Simulation summary

When the (100) surface plane of monoclinic AgVP2S6 in P2/c, monoclinic (outermost layer S, subsurface 2 S) is calculated with r2SCAN+rVV10, the magnetization integrated within the sphere around each topmost V atom is 1.63 μB.

We ran PBE0 on Ge on Zr's site next to a vacancy of Zr in monoclinic ZrO2 in P21/c (remark: the host may rearrange around Ge_Zr–v_Zr(0); the host may rearrange around v_Zr(0); v_Zr can rearrange into a lower defect) and found that its binding energy for (Ge_Zr-V_Zr)⁰ formed from Ge_Zr⁰ + V_Zr⁰ (positive = bound) is 0.75 eV.

We ran r²SCAN on the (010) surface of YMg2Pt in Cmcm (ending in Y over 2 Mg) and found that its azimuthally averaged tensile surface stress is 0.9 N/m.

We ran r²SCAN on the dilute limit of Mn doping in orthorhombic Y3Rh in Pnma, orthorhombic (remark: it replaces Rh) and found that its ΔH_soln (at solute saturation) is 0.45 eV, its volume change of the host lattice is 6.6 Å³ per solute atom and its μ_solute is -3.8 μB.